rhombohedral Mg3B4O (R3m)
functional: DFT-r2SCAN
E_f: -0.79 eV atom⁻¹